Computed values

compound & space group & theory & remark & result \\
\hline
N₂O₇Ru & P2₁/c, #14 & r2SCAN+rVV10 & - & largest atomic moment 0.46 μB; magnetisation 0.00 T; lead of parallel spins over the best other order -35 meV per magnetic atom \\
FeIr & Pm-3m, #221 & r2SCAN & - & largest atomic moment 3.35 μB; magnetisation 0.00 T; size of the spin polarisation at Fermi level 0.00 %; lead of parallel spins over the best other order -137 meV per magnetic atom \\
Fe₂S₃ & Cc, #9 & r2SCAN & - & largest atomic moment 3.31 μB; magnetisation 0.00 T; lead of parallel spins over the best other order -591.8 meV per magnetic atom \\
Cs₃N₂Pr & C2/m, #12 & r2SCAN & 4f moments left out & largest atomic moment 0.15 μB; magnetisation 0.00 T; size of the spin polarisation at Fermi level 0.00 % \\
CoSc₅Sn₃ & P6₃/mcm, #193 & r2SCAN & - & largest atomic moment 1.36 μB; magnetisation 0.05 T; size of the spin polarisation at Fermi level 0.00 %; lead of parallel spins over the best other order 39 meV per magnetic atom \\
FeTi₂Zr & Cmcm, #63 & r2SCAN & - & largest atomic moment 1.41 μB; magnetisation 0.00 T; size of the spin polarisation at Fermi level 0.00 %; lead of parallel spins over the best other order -25 meV per magnetic atom \\
AlB₄BeMn₄ & Pmma, #51 & r2SCAN & - & largest atomic moment 2.39 μB; magnetisation 0.00 T; size of the spin polarisation at Fermi level 0.00 %; lead of parallel spins over the best other order -92 meV per magnetic atom \\
Zr3Co2Pd2Sn3 & I-4m2 & r2SCAN & the magnetic order is undecided & largest atomic moment 1.63 μB; magnetisation 0.14 T; size of the spin polarisation at Fermi level 8 %; lead of parallel spins over the best other order 1 meV per magnetic atom \\
NiO₆P₂ & C2/c, #15 & r2SCAN & - & largest atomic moment 1.70 μB; magnetisation 0.00 T; lead of parallel spins over the best other order -4 meV per magnetic atom \\
OV & C2/m, #12 & r2SCAN+U & - & largest atomic moment 1.82 μB; magnetisation 0.00 T; size of the spin polarisation at Fermi level 0.00 %; lead of parallel spins over the best other order -287 meV per magnetic atom \\
Co₇Pt & Fm-3m, #225 & r2SCAN & - & largest atomic moment 2.04 μB; magnetisation 1.74 T; size of the spin polarisation at Fermi level 68 %; lead of parallel spins over the best other order 128 meV per magnetic atom \\
MnSi₂ & C2/m, #12 & r2SCAN & - & largest atomic moment 0.66 μB; magnetisation 0.00 T; size of the spin polarisation at Fermi level 0.00 %; lead of parallel spins over the best other order -17.5 meV per magnetic atom \\
Cu2ThO4 & I41/a & r2SCAN+U & - & largest atomic moment 0.65 μB; magnetisation 0.00 T; lead of parallel spins over the best other order -8 meV per magnetic atom \\
Gd2UO6 & P-3m1 & r2SCAN & - & largest atomic moment 6.86 μB; magnetisation 0.00 T; lead of parallel spins over the best other order -3 meV per magnetic atom \\
BiNNi₃ & P4/nmm, #129 & r2SCAN+rVV10 & the magnetic order is undecided & largest atomic moment 0.14 μB; magnetisation 0.02 T; size of the spin polarisation at Fermi level 19 %; lead of parallel spins over the best other order 1 meV per magnetic atom \\
LiO₄TiV & Cmcm, #63 & r2SCAN & - & largest atomic moment 1.47 μB; magnetisation 0.00 T; lead of parallel spins over the best other order -40 meV per magnetic atom \\
As₂NiS₄ & R-3m, #166 & r2SCAN+rVV10 & - & largest atomic moment 1.30 μB; magnetisation 0.00 T; lead of parallel spins over the best other order -3 meV per magnetic atom \\
Cr₂S₅Y₂ & P2₁/c, #14 & r2SCAN+rVV10 & - & largest atomic moment 3.41 μB; magnetisation 0.00 T; lead of parallel spins over the best other order -21 meV per magnetic atom \\
AsCu₃MnRu & P4/nmm, #129 & r2SCAN & the magnetic order is undecided & largest atomic moment 3.81 μB; magnetisation 0.00 T; size of the spin polarisation at Fermi level 0.00 %; lead of parallel spins over the best other order -3 meV per magnetic atom \\
Ni5O8 & R-3m & r2SCAN+U & - & largest atomic moment 1.67 μB; magnetisation 0.00 T; lead of parallel spins over the best other order -106 meV per magnetic atom \\
Cr2Si & Pmmn & r2SCAN & - & largest atomic moment 1.93 μB; magnetisation 0.00 T; size of the spin polarisation at Fermi level 0.00 % \\
GeO₈V₄ & F-43m, #216 & r2SCAN & the magnetic order is undecided & largest atomic moment 1.30 μB; magnetisation 0.00 T \\
CoLa₂N₂ & I4/mmm, #139 & r2SCAN & the magnetic order is undecided & largest atomic moment 1.50 μB; magnetisation 0.00 T; size of the spin polarisation at Fermi level 0.00 %; lead of parallel spins over the best other order -1 meV per magnetic atom \\
Ti2Co3CuGa2 & Pn-3m & r2SCAN & - & largest atomic moment 1.28 μB; magnetisation 0.00 T; size of the spin polarisation at Fermi level 0.00 %; lead of parallel spins over the best other order -12 meV per magnetic atom \\
Au₂GeTa₂ & P4/mbm, #127 & r2SCAN & the magnetic order is undecided & largest atomic moment 0.37 μB; magnetisation 0.00 T; size of the spin polarisation at Fermi level 0.00 %; lead of parallel spins over the best other order -1 meV per magnetic atom \\
Sr2ZnCoO4 & P63/mmc & r2SCAN+U & - & largest atomic moment 2.39 μB; magnetisation 0.00 T; lead of parallel spins over the best other order -6 meV per magnetic atom \\
La₂S₆TiW & P2₁, #4 & r2SCAN+rVV10 & - & largest atomic moment 0.77 μB; magnetisation 0.00 T; lead of parallel spins over the best other order -81 meV per magnetic atom \\
AlFe₆In₄MnO₁₈ & P1, #1 & r2SCAN+U+rVV10 & - & largest atomic moment 3.95 μB; magnetisation 0.00 T; lead of parallel spins over the best other order -79 meV per magnetic atom \\
As₆Co₄Ga₆MnO₁₈RhSr₁₂ & C222, #21 & PBEsol & - & largest atomic moment 0.82 μB; magnetisation 0.00 T; size of the spin polarisation at Fermi level 19 %; lead of parallel spins over the best other order 8 meV per magnetic atom \\
Fe₂NiSe₃ & Pmmn, #59 & r2SCAN+rVV10 & - & largest atomic moment 3.02 μB; magnetisation 0.00 T; size of the spin polarisation at Fermi level 0.00 %; lead of parallel spins over the best other order -213 meV per magnetic atom \\
Fe₂Ni & I4/mmm, #139 & r2SCAN & - & largest atomic moment 2.95 μB; magnetisation 2.21 T; size of the spin polarisation at Fermi level 75 %; lead of parallel spins over the best other order 55 meV per magnetic atom \\
Fe₂PdSb₆ & Pnnm, #58 & r2SCAN+rVV10 & - & largest atomic moment 1.39 μB; magnetisation 0.00 T; size of the spin polarisation at Fermi level 0.00 %; lead of parallel spins over the best other order -31 meV per magnetic atom \\